DFT results

Within ωB97M-V/SMD//B3LYP-D4, the aqueous cleavage of the Ge-Ge bond of Ge(GeH3)(OH)2-GeH3 (a cluster model of germanium) by HF with HCl (microsolvated by 3 additional H2O, c(preassociated etchant) = 1 mol/L, associative path) (remark: this method missed its lab check; the change with temperature is unreliable; ωB97M-V's barriers for Ge and SiGe are far above those from measured etch rates) is found to have an overall free-energy barrier ΔG‡ (80 °C, largest climb from the reactants or any earlier minimum) of 147.4 kJ mol⁻¹ and a log10 of the pseudo-first-order Eyring rate constant per bond in s⁻¹ at 80 °C and 1 mol/L preassociated etchant of -8.9.